Sc2AsTe (#194) | PET-OMat-S (machine-learned potential) | lowest optical phonon frequency at Γ (imaginary shown as negative): 78.16 1/cm
Sn5S2Te3 (#8), +1% equibiaxial strain in (001) | SevenNet-0 (machine-learned potential) (remark: doubtful: it relaxed to a cell whose proportions differ from the given one's by over 8%) | lowest optical phonon frequency at Γ (imaginary shown as negative): 27.78 1/cm
NbMoSi4 (#12), at 3 GPa | DFT (PBEsol) | lowest optical phonon frequency at Γ (imaginary shown as negative): 199.8 1/cm
InAl3N4 (#38), +3% equibiaxial strain in (001) | DFT (PBEsol) | lowest optical phonon frequency at Γ (imaginary shown as negative): 137.1 1/cm | direction-averaged lattice contribution to the thermal conductivity at room temperature: 69.63 W m-1 K-1 | average κL at room temperature (isotopically pure): 70.01 W m-1 K-1
Zr3C2 (P-3m1), +1.5% biaxial strain in the (11-20) plane | HSE06 hybrid DFT | lowest optical phonon frequency at Γ (imaginary shown as negative): 116.1 1/cm
Hf2Nb2Zn (#139) | PET-OMat-S (machine-learned potential) | lowest optical phonon frequency at Γ (imaginary shown as negative): 72.80 1/cm
LaZrGe (#129) | PET-OMat-S (machine-learned potential) | lowest optical phonon frequency at Γ (imaginary shown as negative): 70.19 1/cm
RbSnP (#160) | HSE06 hybrid DFT | lowest optical phonon frequency at Γ (imaginary shown as negative): 61.70 1/cm